Simulation summary

gaseous Fe(CO)3(CNMe), name: tricarbonyl(methyl isocyanide)iron
functional: binary-encounter-Bethe (BEB) theory on Hartree-Fock orbitals with an ωB97M-V threshold
remark: not checked against measurements; Hartree-Fock's electronic state may differ from DFT's; a ground state's spin is unsure
total electron-impact ionization cross section at 50 eV: 14.1 Å²
total electron-impact ionization cross section at 70 eV: 15.9 Å²
total electron-impact ionization cross section at 100 eV: 16.4 Å²
total electron-impact ionization cross section at 200 eV: 14.2 Å²
total electron-impact ionization cross section at 500 eV: 9.03 Å²
total electron-impact ionization cross section at 1000 eV: 5.67 Å²

gaseous LuF, name: lutetium monofluoride
functional: binary-encounter-Bethe (BEB) theory on Hartree-Fock orbitals with an ωB97M-V threshold
remark: not checked against measurements; Hartree-Fock's electronic state may differ from DFT's
total electron-impact ionization cross section at 50 eV: 5.44 Å²
total electron-impact ionization cross section at 70 eV: 5.61 Å²
total electron-impact ionization cross section at 100 eV: 5.48 Å²
total electron-impact ionization cross section at 200 eV: 4.63 Å²
total electron-impact ionization cross section at 500 eV: 3.12 Å²
total electron-impact ionization cross section at 1000 eV: 2.10 Å²